Simulation summary

hexagonal tantalum silicide TaSi2 [P6222], hydrogen trapped by the silicon vacancy, H next to 2 Ta and 2 Si, including the vacancy's formation, H taken from H2 gas, removed Si referred to the pure element / RPBE on rescaled r2SCAN geometries (remark: not checked against measurements) / solution energy without ZPE correction: 1.99 eV / energy of solution corrected for zero-point vibrations using r2SCAN frequencies: 2.03 eV
orthorhombic hafnium oxide HfO2 [Pca21], (Ta_Hf + Sr_Hf) complex, charge 0, spin 1/2, about C1 symmetry, nucleus: Ta with 7 O at 1.85 to 2.27 Å, part of the defect, 3.71 Å from the atom with the most spin / HSE (remark: this charge is never the stable one; the electron may be partly the host's own) / Voronoi atomic spin population ρ: 0.000 electrons
InAl3P4 [P-43m], Nb on In's site, an ordered alloy / DD-RSH-CAM (remark: less sure for a partly filled d or f shell; a charge may not be stable) / (0/-) thermodynamic transition level above the valence band edge: 2.48 eV / (0/-) thermodynamic transition level below the conduction band edge: 0.07 eV
a-InZnO (In:Zn = 1:3), O atom (neighbours Zn at 1.85 Å (which has 4 O), Zn at 1.87 Å (4 O), Zn at 1.89 Å (4 O)), defect-free, quenched sample 6, 1 eV broadening, energy scale calibrated to ZnO's measured peak / r2SCAN with a full core hole (remark: not checked against measurements; a learned potential made the glass) / oxygen K-edge photoabsorption cross section at peak 1 of 3: 0.97 Mb / σ_abs at O K-edge peak 2 of 3: 0.70 Mb / peak absorption cross section σ_peak at the oxygen K edge (3rd peak out of 3): 0.57 Mb
Hf [P63/mmc], La on Hf's site / RPBE on r2SCAN geometries (remark: not checked against measurements) / solution energy of La relative to bulk La: 1.09 eV
amorphous Al2O3 with 7.2 F per nm², O atom (bonded to C, and to Al of the surface) of intact adsorbed CO2, coverage 0.90 per nm² / r2SCAN+rVV10 (remark: one small patch, and a learned potential made the glass; the surface is metastable, as it has a lower form) / length of the O–C bond: 1.18 Å / bond length between adsorbate O and surface Al: 2.10 Å / z coordinate relative to the highest non-hydrogen atom of the slab without adsorbate: 0.2 Å
bare Au(100) following chlorine adsorption, 0.7 × 10¹⁴ cm⁻² Cl added, 1.34 nm² cell / r2SCAN+rVV10 / mean Bader charge before modification of surface Au bonded to 1 Cl of the added atoms: -0.04 e / q_Au from Bader analysis, averaged over surface Au with 1 bonded added Cl, after modification: 0.11 e / initial mean bond distance to back-bonded Au neighbors, intact bonds, for surface Au that takes up 1 added Cl: 2.891 Å / mean d(Au–Au) of intact back bonds, post-modification, surface Au with 1 added Cl: 2.956 Å
a single Mo adatom on Al(111) under 1.5% of biaxial compression / r2SCAN+rVV10 (remark: a lower site may have been missed; functionals disagree on its spin) / shortest distance to an Al atom at the transition state of the lowest-barrier hop: 2.58 Å / Δz from the clean surface's topmost atom, at the saddle point of the hop with the lowest activation energy: 1.94 Å / absolute Hirshfeld spin moment of the adatom at the saddle point of the easiest hop: 3.51 Bohr magnetons
gaseous La(CF3)2, name: bis(trifluoromethyl)lanthanum / r2SCAN-D4//ωB97X-D3(BJ) (remark: not checked against measurements; the neutral has a lower form; this method's vertical and adiabatic electronic energies are in an impossible order, so at least one is poor) / EA_ad (rearranged anion structure): 2.97 eV
Si–O bond cleavage in SiF3-OSi(OH)3 (a cluster model of SiO2) by OH⁻ in aqueous solution, 4 further explicit waters, etchant at 1 mol/L, associative path / ωB97M-V/SMD//B3LYP-D4 (remark: this method missed its lab check) / free energy of the pre-reaction complex with respect to the isolated reactants at 25 °C: -33.2 kJ mol⁻¹ / Gibbs energy change from the separated reactants to the first intermediate (adduct) at 25 °C: -32.9 kJ mol⁻¹ / free energy of the second transition state (2 hydrogen transfers) with respect to the isolated reactants at 25 °C: -30.2 kJ mol⁻¹ / relative Gibbs energy of the adduct INT2 (25 °C, separated reactants as zero): -90.8 kJ mol⁻¹ / free energy of the Si–O bond-forming transition state TS3 relative to the isolated reactants at 25 °C: -57.7 kJ mol⁻¹ / relative Gibbs energy of intermediate 3 (adduct, 25 °C, separated reactants = 0): -65.6 kJ mol⁻¹
beta-Si3N4, Ir_Si, charge 0, spin 1/2, about Cs symmetry, nucleus: Si with 4 N at 1.71 to 1.76 Å, 2.97 Å from the atom with the most spin, mean of 2 alike / HSE (remark: the isotropic part lacks core polarization) / isotropic hyperfine constant a(²⁹Si): -14.6 MHz / axial component b of the ²⁹Si hyperfine tensor (A∥ = a + 2b): -1.14 MHz
gaseous AlF3(C2H4), name: (ethylene)trifluoroaluminium / binary-encounter-Bethe (BEB) theory on G0W0 levels//ωB97X-D3(BJ) (remark: not checked against measurements) / electron ionization (EI) cross-section peak energy: 96 eV
transition state 1 of the Si(OH)2F-NHSiH3 + H2PO4⁻ reaction in water (Si-N cleavage, silicon nitride cluster model), 3 further explicit waters, etchant at 1 mol/L, associative path; at this point: Si-O forms / B3LYP-D4/C-PCM / Si–N distance to the leaving group: 1.709 Å / magnitude of the imaginary wavenumber: 134 cm⁻¹ / forming Si–O bond distance: 2.312 Å / angle of the bond being formed to the leaving-group bond: 80 degrees
Al(CH2)(CH3)2 + CHF3 abstraction channel of the gas-phase Al(CH3)3 + CF3 reaction / ωB97X-D3(BJ) / d(C-H) for the reacting bond of reactant 1: 1.10 Å / MBO of the reacting C–H bond in reactant 1: 0.94 / q(Al) (Hirshfeld, reactant 1): 0.59 e / partial charge on the reacting carbon atom of the first reactant (Hirshfeld): -0.32 e
diamond cubic Si [Fd-3m], Au on Si's site next to interstitial Mn, net spin 3 μB at charge +1 and 4 μB at charge 0 / HSE (remark: may be a broken-symmetry spin state; from an extrapolated curve; such barriers missed their lab check, and real ones can be far lower) / classical barrier for electron capture at charge state +1 (configuration-coordinate diagram): 0.96 eV / classical hole capture barrier at charge 0 from the configuration coordinate diagram: 0.38 eV
a-InGaO (In:Ga = 2:1), In atom (bonded to 6 O at 2.08 to 2.31 Å), defect-free, quenched sample 5 / r2SCAN with semicore states (remark: such values missed their lab check, which had only other elements; a learned potential made the glass) / quadrupole coupling constant C_Q of ¹¹⁵In: -281 MHz